DFT results

Calculations on the reaction Al(CH3CH(CH2)CH3)2(EtCp)* → Al(CH3CH(CH2)CH3)(EtCp)* + CH3CH(CH2)CH3* on Al/Ir-terminated IrAl(110) with harmonic transition-state theory on optB88-vdW//rev-vdW-DF2 (remark: the same calculation in rev-vdW-DF2 missed its lab check on barriers; an adsorbate's ring lies on the surface, and has nearly left its metal; only an estimate, as no saddle converged) yield a log10 kf(200 °C) in s⁻¹ of 7.5, a log10 kf(300 °C) in s⁻¹ of 8.6, a log10 kf(400 °C) in s⁻¹ of 9.3 and a log10 kb (s⁻¹ per site, unit coverages) at 300 °C of 4.2. With RPBE//rev-vdW-DF2, we obtain for the reaction Ru(chd)(CO)3* → Ru(CO)3* + chd* on Al-terminated RuAl(100) precovered with 22.3 Ru per nm² (1.61 nm² cell, chd: 1,3-cyclohexadiene) (remark: the barrier may be too high, as the path starts above the reactants' lowest state; the program warned about an electronic state; the search may have missed a lower arrangement of the layer; the clean surface's value is doubtful; it binds differently on the clean surface) a ΔETS relative to the clean surface (gas-phase reference for both) of -3.20 eV.